Computed values

[r2SCAN meta-GGA] 71HfO2-21.9Lu2O3-7.1Al2O3 glass (mol%) (remark: a learned potential made the glass): static dielectric constant = 15.7
[r2SCAN meta-GGA] 52.4In2O3-41.3SiO2-6.3Ga2O3 glass (mol%) (remark: a learned potential made the glass): static dielectric constant = 11.5
[r2SCAN meta-GGA] amorphous Hf75Al16Nb9 oxide (remark: a learned potential made the glass): static dielectric constant = 17.0
[r2SCAN meta-GGA] amorphous Hf50La24Sr20Nb6 oxide (remark: a learned potential made the glass): static dielectric constant = 19.0
[r2SCAN meta-GGA] Ge24As30Te46 glass (remark: a learned potential made the glass): static dielectric constant = 20.6
[r2SCAN meta-GGA] Si0.85Mg0.15O1.368N0.321 glass (remark: a learned potential made the glass): static dielectric constant = 5.65
[r2SCAN meta-GGA] amorphous Sn55In39W6 oxide (remark: a learned potential made the glass): static dielectric constant = 14.6
[r2SCAN meta-GGA] Si0.65Ba0.35O0.949N0.467 glass (remark: a learned potential made the glass): static dielectric constant = 10.6
[r2SCAN meta-GGA] Si0.64Ca0.36O0.534N0.737 glass (remark: a learned potential made the glass): static dielectric constant = 10.7
[r2SCAN meta-GGA] 54.6In2O3-30.6Al2O3-14.8SiO2 glass (mol%) (remark: a learned potential made the glass): static dielectric constant = 12.4
[r2SCAN meta-GGA] Si0.65B0.35O0.661N0.776 glass (remark: a learned potential made the glass): static dielectric constant = 5.72
[r2SCAN meta-GGA] amorphous Al37Zr35La28 oxynitride with 49% N (remark: a learned potential made the glass): static dielectric constant = 21.5
[r2SCAN meta-GGA] 58ZnO·42SnO2 glass (remark: a learned potential made the glass): static dielectric constant = 14.2
[r2SCAN meta-GGA] 33.3Ga2O3-66.7ZnO glass (mol%) (remark: a learned potential made the glass): static dielectric constant = 12.0
[r2SCAN meta-GGA] 30.7In2O3-39.2SnO2-30.1ZrO2 glass (mol%) (remark: a learned potential made the glass): static dielectric constant = 17.9
[r2SCAN meta-GGA] 70.6HfO2-17.6La2O3-11.8SiO2 glass (mol%) (remark: a learned potential made the glass): static dielectric constant = 18.5
[r2SCAN meta-GGA] 56.2Al2O3-43.8SrO glass (mol%) (remark: a learned potential made the glass): static dielectric constant = 9.60
[r2SCAN meta-GGA] 79.6TiO2·4.7Ta2O5·8.4HfO2·7.3ZrO2 glass (remark: a learned potential made the glass): static dielectric constant = 27.6
[r2SCAN meta-GGA] Al0.7La0.3O0.879N0.414 glass (remark: a learned potential made the glass): static dielectric constant = 15.5
[r2SCAN meta-GGA] 96.4SiO2·3.6Al2O3 glass (remark: a learned potential made the glass): static dielectric constant = 4.02
[r2SCAN meta-GGA] 47.1TiO2-35.3HfO2-17.6Ta2O5 glass (mol%) (remark: a learned potential made the glass): static dielectric constant = 21.3
[r2SCAN meta-GGA] amorphous Ta54Ti36Si10 oxide (remark: a learned potential made the glass): static dielectric constant = 20.2
[r2SCAN meta-GGA] Si25As28Se28S19 glass (remark: a learned potential made the glass): static dielectric constant = 7.48
[r2SCAN meta-GGA] amorphous In44Zn22Mg19Sn15 oxide (remark: a learned potential made the glass): static dielectric constant = 14.7